Q: What does a calculation of effective masses (r2SCAN on HSE06+D3's structure, without spin-orbit coupling) give for Li2CdSnS4 (Pmn21)?
A: The DOS effective mass of electrons mde is 0.30 m0, the hole density-of-states effective mass is 2.99 m0, the ⟨mh*⟩ is 1.76 m0, the minimum energy separation to the next conduction band for states near the CBM is 0.48 eV, the m*e along the lightest axis is 0.24 m0 and the largest principal value of the conduction-band effective mass tensor is 0.36 m0.

Task: estimate the BEEF-vdW, on RPBE's structures result for K2Ag4In3(001) (C2/m) (remark: relaxed again to a c axis 7% longer than its try's).
Answer: ΔE_ads of H* (DFT, BEEF-vdW) 0.03 eV, ΔE_ads of Cl* (DFT, BEEF-vdW) -2.77 eV and E_ads(H) − E_ads(Cl) (BEEF-vdW) 2.80 eV

Q: What does r2SCAN meta-GGA give for ErY3Ti4Si2O18 (P21)?
A: The D_calc is 4.87 g/cm3 and the decomposition energy ΔEd (compound minus competing phases) is -16 meV atom⁻¹.

Task: estimate the r2SCAN meta-GGA result for InB3O6 (C2).
Answer: compression modulus 93 GPa

Task: estimate the r2SCAN, against HSE06's band edges result for Mn_Te in Si19Te8 (R3c).
Answer: deepest defect level measured from the nearest band edge 0.53 eV

Task: estimate the RPBE result for the (101) facet of tetrataenite (FeNi).
Answer: DFT-RPBE adsorption energy E_ads of O -0.189 eV

Q: What does r2SCAN meta-GGA give for Pu2Cu7 (Cmcm)?
A: The E_form is -0.1 eV atom⁻¹.

Q: What does r2SCAN+rVV10 give for Cd2P2O7 (P-1)?
A: The energy of the next band above the CBM at the same k-point, relative to the CBM is 2.42 eV, the closest approach in energy of the top valence band to the next lower band around the VBM is 0.04 eV, the lowest hole effective mass in any crystal direction is 1.76 m0, the hole effective mass in the heaviest direction is 11.49 m0, the magnitude of the exchange splitting of the valence band edge is 0.00 eV and the VB1–VB2 splitting at the VBM is 0.16 eV.